Simulation summary

formula & space group & case & functional & remark & result \\
\hline
AgIn3Sn2S8 & R3m & - & HSE06 & - & electronic contribution to the dielectric constant 8.23; n 2.87; birefringence Δn 0.336; reflectance in the transparent region below the gap 0.233; α_e 56.3 Å³ per formula unit \\
Ag2ZnSiTe4 & I-4 & holes & r²SCAN + spin-orbit coupling & The undoped crystal's own electrons and holes change the coefficient by 10 μV/K or more up to 10¹⁸ per cm³ at 900 K, and the second set's often at heavier doping and lower temperature too. Those values hang on the gap, and on giving electrons and holes the same relaxation time. r2SCAN usually makes a gap too narrow. HSE06 gives these bands a gap of 1.38 eV & (S²σ/τ)_max at room temperature subject to abs(S) ≥ 100 μV/K 5.7 ×10¹⁰ W/(m K² s) \\